* α-cristobalite SiO2(101) slab with 4.9 single Si–OH groups per square nanometer of surface, reaction O-SnBr3* + NH3 → O-SnBr2(NH2)* + HBr (co-reactant's ligand exchange; following O-H* + SnBr4 → O-SnBr3* + HBr; the grafted Sn is bonded to one O of the surface), 1.63 nm² cell: r2SCAN+rVV10 zero-point energy correction to the activation barrier from the adsorbed state -0.22 eV, ΔZPE (separated reactants → transition state) -0.06 eV, zero-point energy correction to the adsorption energy before reaction 0.15 eV, ΔZPE (separated reactants → separated products) -0.07 eV